* rearranged amorphous Si$_3$N$_4$ with NH$_2$ and NH groups, one impact of a neutral 5 eV H atom, θ = 0°, aim point 0.1 Å from the topmost Si atom, impact parameters 0.60 Å to H at 0.7 Å above the top and 0.66 Å to N at the top, T = 0 K, depth positive below the host's topmost atom and negative above: r²SCAN molecular dynamics (remark: one trajectory, not a mean; a learned potential made the glass) E$_{kin}$,proj(t = 0.3 fs) 5.01 eV, E$_{kin}$,proj(t = 2.3 fs) 5.01 eV, E$_{kin}$,proj(t = 4.4 fs) 4.94 eV, E$_{kin}$,proj(t = 6.4 fs) 4.34 eV, E$_{kin}$,proj(t = 8.5 fs) 2.58 eV, E$_{kin}$,proj(t = 8.9 fs) 2.36 eV
* In-on-P substitution close to the interface of a pseudomorphic In$_{0.5}$Ga$_{0.5}$As layer on InP(001), InP side of interface 1, depth 8.1 Å, 4 In first neighbours: HISS (remark: one site in one model; the same calculation in HSE06 missed its lab check) effective correlation energy U_eff at charge state 0 0.35 eV, effective correlation energy U_eff at charge state -1 0.43 eV
* wurtzite ZnO (P63mc), In on Zn's site next to a vacancy of O, in its lowest form at each charge: HSE06 (remark: not checked against measurements) variation in defect formation energy with Fermi level at the top of the valence band, charge state +1, isotropic volume change of -1.5% 38 meV, variation in defect formation energy with Fermi level at the top of the valence band, charge state +1, isotropic volume change of +1.5% -52 meV, strain-induced shift in formation energy under -2% in-plane biaxial strain on (001), q = +1, E$_F$ = E$_{VBM}$ 56 meV, strain-induced shift in formation energy under +2% in-plane biaxial strain on (001), q = +1, E$_F$ = E$_{VBM}$ -98 meV, formation energy at -1% strain under [100] uniaxial stress relative to the unstrained crystal, charge state +1, energetically most favourable orientation, Fermi level at the valence band maximum 25 meV, formation energy at +1% strain under [100] uniaxial stress relative to the unstrained crystal, charge state +1, energetically most favourable orientation, Fermi level at the valence band maximum -2 meV
* c-In$_2$O$_3$, Ru at the In position, at the In site with 6 O neighbors (average distance 2.18 Å), spin moment 2 μB in the +1 charge state and 1 μB in the 0 charge state: r²SCAN (remark: one charge would lose its carrier to a band; this method missed its lab check) (+/0) thermodynamic transition level above the valence band edge 1.97 eV, (+/0) thermodynamic transition level below the conduction band edge -0.31 eV
* the reaction Si2H6* → SiH3SiH2* + H* on Si-terminated tetragonal MoSi2(112) precovered with 9.7 CO per nm², 1.24 nm² cell: optB88-vdW//rev-vdW-DF2 (remark: the same calculation in rev-vdW-DF2 missed its lab check on clean surfaces' barriers; the surface itself rearranges; the layer has a lower arrangement that the search missed; the layer rearranges into a higher form than its reference, and a lower one may exist; may include a further rebuilding of the surface; a lower path may have been missed; the top lies below the separated reactants or products) activation barrier relative to the adsorbed reactant 0.35 eV
* amorphous ternary oxide containing indium and zinc in a mole ratio of 1 to 2, O atom (bonded to 3 Zn; to 4 Zn without the defect; 2.73 Å from the defect) at interstitial H (charge -1; as H on metal; nearest metals Zn at 1.7 Å, In at 2.0 Å, Zn at 2.7 Å, In at 2.8 Å and Zn at 2.9 Å): r²SCAN (remark: such values missed their lab check; a learned potential made the glass; usually not the lowest form at this charge; includes a lasting rearrangement of the glass) ¹⁷O QCC (C_Q) 4.94 MHz, η (EFG) 0.54
* hafnon (HfSiO$_4$), F-Ti pair (F$_\text{O}$–Ti$_\text{Hf}$), charge -1, spin 1, about Cs symmetry, nucleus: Si with 4 O at 1.60 to 1.63 Å, 3.51 Å from the atom with the most spin: HSE06 integrated spin magnetization in the atom's Voronoi volume 0.005 electrons, l = 0 projected spin population in the atom's PAW sphere 0.001 electrons, p-orbital spin population in the atom's PAW sphere 0.002 electrons, atomic d spin population ρ$_d$ (PAW sphere) 0.001 electrons
* zinc-blende GaAs, N-H pair (N$_\text{As}$–H$_\text{i}$), spin-polarized, total moment 1 μB at charge state 0 and 0 μB at charge state -1, not the lowest-energy structure but a metastable one at charge state 0: r²SCAN (remark: from an extrapolated curve; such values missed their lab check) ΔE$_{rel}$ at q = 0, initial geometry q = -1 0.76 eV